First-principles data

Nb [Im-3m, No. 229], freestanding [100]-oriented nanowire, 0.65 nm in diameter,, 6 atoms per repeat / r²SCAN (remark: magnetic here, unlike the bulk, perhaps spuriously) / mean change in bond length on relaxing from the ideal cut -4.6 % / largest distance between nuclei across the wire 4.7 Å
Cu [Fm-3m, No. 225], freestanding [111]-oriented nanowire, 0.99 nm in diameter,, 42 atoms per repeat / r²SCAN / mean change in bond length on relaxing from the ideal cut -1.2 % / largest distance between nuclei across the wire 8.8 Å
ZrN [Fm-3m, No. 225], freestanding [100]-oriented nanowire, 0.63 nm in diameter,, 12 atoms per repeat, as Zr6N6 / r²SCAN / mean change in bond length on relaxing from the ideal cut -2.1 % / largest distance between nuclei across the wire 5.0 Å